Computed values

Within N12-SX, C₁₂H₁₂Br₂Cl₂CuN₂ in P1̄ is found to have a net moment of 0.0 μB per atom.
Within HISS, the magnesium vanadium nitride MgVN₂ in R3̄m (spins alternating (0001) planes) is found to have a net moment of 0.0 μB per atom.
Within LDA, intermetallic ScMn₂Al₅ in I4/mmm (+1.6% biaxial strain in the (001) plane) is found to have a net moment of 0.0 μB per atom.
Within PBEsol, Co₃GeNi₃Si₅ in Pmm2 (-0.5% biaxial strain in the (001) plane) is found to have a net moment of 0.1 μB per atom.
Within PBEsol+SOC, intermetallic WCoNi₆ in P4/mmm is found to have a net moment of 0.3 μB per atom.
F₂I₂Ru in Cmmm was studied in r2SCAN+rVV10 (remark: not the ground state; doubtful: it relaxed to a cell whose proportions differ from the given one's by over 8%), where its net moment equals 0.4 μB per atom.
Mg₆O₂OsS₆ in I4/mmm was studied in r²SCAN, where its net moment equals 0.1 μB per atom.
Li2NiBr5 in Cm (+1.6% biaxial strain in the (010) plane) was studied in r²SCAN, where its net moment equals 0.0 μB per atom.